DFT results

| Compound | Space group | System | Theory | Remark | Result |
|---|---|---|---|---|---|
| monoclinic Ga1 In1 O4 Zn1 | P2/m, No. 10 | nearest-neighbor N_{O}–Al_{Zn} pair, Ga and Zn ordered in rows, charge +1, spin 1/2, on the O site with 2 Ga and 2 Zn at a mean 2.03 Å, about Cs symmetry, nucleus: Zn with 4 O at 1.93 to 2.03 Å, 2.55 Å from the atom with the most spin | r2SCAN on HSE06 geometries | - | eQV_zz/h (⁶⁷Zn) 8.82 MHz; N↑ − N↓ in the atom's Voronoi cell 0.018 electrons |
| O1 Zn1 | - | Sb_{Zn}, charge +2, spin 1/2, about C3v symmetry, nucleus: Zn with 4 O at 1.93 to 2.08 Å, 3.35 Å from the atom with the most spin, mean of 6 alike | hybrid DFT (HSE06) | this charge is never the stable one | eQV_zz/h (⁶⁷Zn) 22.2 MHz; η_Q 0.28; N↑ − N↓ in the atom's Voronoi cell 0.005 electrons; l = 1 component of the spin population in the atom's PAW sphere 0.001 electrons; atomic d spin population ρ_d (PAW sphere) 0.001 electrons |
| quartz (SiO2) | P3_221, No. 154 | Zn_{Si}, charge -1, spin 1/2, about C2 symmetry, nucleus: Zn with 4 O at 1.84 to 1.86 Å, part of the defect, 1.84 Å from the atom with the most spin | PBEsol on HSE06 geometries | - | eQV_zz/h (⁶⁷Zn) -20.7 MHz; N↑ − N↓ in the atom's Voronoi cell 0.158 electrons |